{"compound": "Co-Cu-Al compound Co₂Cu₃Al₃", "space_group": "No. 47", "method": "PBEsol", "lowest optical-branch frequency at the BZ center (negative for an imaginary mode) [1/cm]": 109.3}
{"compound": "strontium arsenide (Sr₃As₂)", "space_group": "No. 43", "method": "PET-OMat-S (machine-learned potential)", "lowest optical-branch frequency at the BZ center (negative for an imaginary mode) [1/cm]": 61.49}
{"compound": "Sr-Pt-Sn compound SrPt₄Sn", "space_group": "No. 216", "method": "PBEsol", "lowest optical-branch frequency at the BZ center (negative for an imaginary mode) [1/cm]": 20.36}
{"compound": "YMnCuP₂ (yttrium manganese copper phosphide)", "space_group": "No. 119", "method": "MACE-MPA-0 (machine-learned potential)", "remark": "not the ground state", "lowest optical-branch frequency at the BZ center (negative for an imaginary mode) [1/cm]": 100.2}
{"compound": "CaTa₇O₉ (calcium tantalum oxide)", "space_group": "No. 123", "method": "HSE06", "lowest optical-branch frequency at the BZ center (negative for an imaginary mode) [1/cm]": -122.9}
{"compound": "Cd₆S₂SeTe₃", "space_group": "No. 12", "method": "PET-OMat-S (machine-learned potential)", "lowest optical-branch frequency at the BZ center (negative for an imaginary mode) [1/cm]": -41.25}
{"compound": "C₂₃H₁₁F₅O₂S₂", "space_group": "No. 2", "system": "at 1.5 GPa", "method": "r2SCAN+D3(BJ)", "remark": "doubtful: the cell isn't fully relaxed", "lowest optical-branch frequency at the BZ center (negative for an imaginary mode) [1/cm]": 36.09}
{"compound": "Hf4Pt3Co", "space_group": "Pm", "method": "SevenNet-0 (machine-learned potential)", "lowest optical-branch frequency at the BZ center (negative for an imaginary mode) [1/cm]": 38.71}